formula & space group & system & theory & remark & calculated band gap [eV] \\
\hline
CuPSe & Pnma & (001) surface, 5.4 Å film & r2SCAN+SOC & - & 0.00 \\
Mo6FeVB8 & Cm, #8 & - & HISS & - & 0.00 \\
Ga2Ag5Ba & Immm, #71 & - & HSE06 hybrid DFT & - & 0.00 \\
Cd3ZnSTe3 & R3m & (11-20) surface, 11.0 Å film & HSE06 hybrid DFT & - & 2.08 \\
(11-20) ordered KHgAs0.5Sb0.5 surface & P3m1, #156 & 9.3 Å film & r2SCAN meta-GGA & - & 1.12 \\
(001) InBa2O4 surface & I4/mmm, #139 & 6.6 Å film & r2SCAN meta-GGA & - & 0.00 \\
(110) Ni3Fe2Mn5 surface & P4/mmm, #123 & 6.0 Å film & DFT (PBEsol) & doubtful & 0.00 \\
(100) SnHfGe2O8 surface & Cmmm, #65 & 9.7 Å film & HSE06 hybrid DFT & - & 2.46 \\
In3Ga2As2Sb3 & R3m & (11-20) surface, 6.6 Å film & HISS & - & 0.89 \\
HfSSe & C2/m, #12 & nanosheet, 2 layers & HISS & - & 1.77 \\
ordered Ta0.75Nb0.25S2 & R-3m, #166 & - & DFT-LDA & - & 0.00 \\
(11-20) Cu2NiBa surface & R3m, #160 & 10.4 Å film & HSE06 hybrid DFT & - & 0.00 \\
(10-10) Al2Ir3Mn surface & P-3m1, #164 & 3.7 Å film & DFT (PBEsol) & - & 0.00 \\
(001) InZr2N surface & Cmcm, #63 & 6.9 Å film & r2SCAN+SOC & - & 0.00 \\
ZnPb3SSe3 & Amm2, #38 & - & HSE06 hybrid DFT & - & 0.99 \\
ScGeO & - & (100) thin film, about 7 Å thick (on the ordered crystal's own axes), with Lu for the outermost Sc & HISS & - & 0.00 \\
(11-20) Al6Cu3Ir surface & P3m1, #156 & 8.3 Å film & r2SCAN meta-GGA & - & 0.00 \\
(11-20) Fe2Si surface & P-3m1, #164 & 5.8 Å film & HSE06 hybrid DFT & - & 0.00 \\
(100) Fe4HfGe2 surface & P4_2/mnm, #136 & 6.9 Å film & HSE06 hybrid DFT & - & 0.00 \\
Pd13Sn2 & P-1 & (100) surface, 9.0 Å film & r2SCAN meta-GGA & - & 0.00 \\
Nb2Co & - & (101) film, about 10 Å thick, with Ni for the outermost Co & HSE06 hybrid DFT & - & 0.00 \\
Sr4RhAg2 & C2/m & (110) surface, 8.8 Å film & r2SCAN+rVV10 & - & 0.00 \\
ordered Ta0.5Nb0.5W0.5Mo0.5 & - & (110) thin film, about 9 Å thick & WC & - & 0.00 \\
VSnPtSe6 & Cm & - & HSEsol & - & 0.00 \\
At & Cmce & - & HSE12s & - & 1.32 \\
FeCoPt3Ni4 & Cm & - & DFT-LDA & - & 0.00 \\
(11-20) GaAcF6 surface & R-3m, #166 & 3.6 Å film & HISS & - & 8.97 \\
(001) WTa2O6 surface & P4_2/mnm, #136 & 4.2 Å film & HSE06 hybrid DFT & - & 0.00 \\
(010) RuCa2Si2 surface & C2/m, #12 & 8.5 Å film & DFT (PBEsol) & - & 0.00 \\
(001) CoNb surface & Pnma, #62 & 7.5 Å film & DFT-LDA & - & 0.00 \\
(001) ZnZr2N surface & Cmcm, #63 & 4.4 Å film & HSE06 hybrid DFT & - & 0.00 \\
Cd8Te3Se4S & Cm & - & DFT (PBEsol) & - & 0.39 \\